## MoWS4 in P-3m1, antimony at the tungsten position (Sb_W), sublattice concentration 1/8
PBE+D3(BJ) results
remark: doubtful
total spin moment m_s of the cell: 0.920 μB

## spinel ZnCr2Se4, neutral selenium monovacancy (V_Se), 28-atom host supercell
r2SCAN results
remark: doubtful: the moment doesn't fit the electron count, so bands are partly filled on this k-mesh
total spin moment m_s of the cell: 25.89 μB
maximum spin magnetic moment on a single atom: 3.497 μB